Calculated properties

1. Ni3Sn (P63/mmc), +1.6% biaxial strain in the (0001) plane, other dimensions held: DFT-PBEsol lowest optical phonon at the zone centre (negative if imaginary) 95.53 cm⁻¹
2. hexagonal Pd$_2$Cu$_3$In$_3$ (#189): PET-OMat-S (machine-learned potential) (remark: doubtful: it relaxed to a cell whose proportions differ from the given one's by over 8%) lowest optical phonon at the zone centre (negative if imaginary) 53.82 cm⁻¹